Calculated properties

Q: What does r2SCANh give for orthorhombic Ag$_{2}$CdGeS$_{4}$ (space group Pmn2$_{1}$)?
A: The formation energy is -0.48 eV/atom.

Task: estimate the r2SCAN result for tetragonal SrMg$_{3}$SiN$_{4}$ (space group I4$_{1}$/a).
Answer: density 3.62 g/cm³, energy above competing phases -48 meV/atom and cohesive energy 4.60 eV/atom